DFT results

ordered Cs0.5K0.5NaTe0.5Se0.5 [Pm, no. 6] by r2SCAN → m_h* (harmonic average over directions) 1.185 m0, E_mix (ref. CsKNa2Te2 and CsKNa2Se2, both P21/m) 10.23 meV atom⁻¹
Ti3Te [P1, no. 1], Se replacing Te, substituted fraction x = 1/8 by PBEsol (remark: doubtful: it relaxed to a cell whose proportions differ from the given one's by over 8%) → mean density of states in a window of roughly ±0.4 eV centred on E_F 0.899 states/eV per atom
CdAlBiTe [Cm, no. 8] by AM05 → calculated band gap E_g 0.00 eV
ZrTi6Ge4 (0001) [R-3m, no. 166], d_slab = 14.0 Å by PBEsol → work function Φ 4.73 eV
Ti4MoAl3 [P4/mmm, no. 123], neutral vacancy on the Ti sublattice, simulation box of 32 atoms by r2SCAN (remark: doubtful: a label or description may not fit the structure that was computed) → mean radial shift ⟨Δr⟩ of the defect's first neighbours (negative if inward) -0.045 angstrom
MnIr7 [I4/mmm, no. 139], neutral vacancy on the Mn sublattice, 32-atom supercell, Ir-rich conditions by PET-OMat-S (machine-learned potential) → formation enthalpy 1.54 eV
Li2SrSe2 [P-3m1], (11-20) surface, 8.6 Å film by MACE-MPA-0 (machine-learned potential) → γ_surf 0.54 J m⁻²
Gd2O3 [Ia-3, no. 206], Mo replacing Gd (site 2 of 2), substituted fraction x = 1/16 by HISS → calculated energy of the lowest unoccupied state relative to the highest occupied state 3.146 eV, total magnetization of the cell 108 μ_B, largest on-site spin moment 6.926 μ_B
Hf5Ti2C3N4 [R3m] by optB88-vdW → mean density of states in a window of roughly ±0.4 eV centred on E_F 0.279 states/eV per atom
RuZnO4 (001) [P2/c, no. 13], d_slab = 10.0 Å by SevenNet-0 (machine-learned potential) → γ_surf 0.66 J m⁻²
UAs (110) [Pm-3m, no. 221], d_slab = 7.3 Å by HSEsol → net magnetic moment μ 1.52 μB/atom
HfTa4Sb4 [I4/m] by MS1 → mean density of states in a window of roughly ±0.4 eV centred on E_F 0.464 states/eV per atom
SrMg3La2 (110) [P4/mmm, no. 123], d_slab = 11.3 Å by PBEsol (remark: doubtful) → mean density of states in a window of roughly ±0.2 eV centred on E_F 1.115 states/eV per atom
NbCoNiAl [F-43m] by TM (remark: doubtful: it includes the strain energy of another functional's geometry) → ΔH_f -0.40 eV per atom
WSnS2Te2 [P1, no. 1], Se replacing S (site 1 of 4), substituted fraction x = 1/8 by vdW-DF2 (remark: doubtful: it includes the strain energy of another functional's geometry) → substitutional energy 0.47 eV
Ba2YB2O6Cl [P21/m], neutral O vacancy (site 2 of 4), 48-atom cell by RS-DDH → calculated largest eigenvalue gap in the neighborhood of the Fermi level 4.501 eV, calculated energy of the lowest unoccupied state relative to the highest occupied state 4.501 eV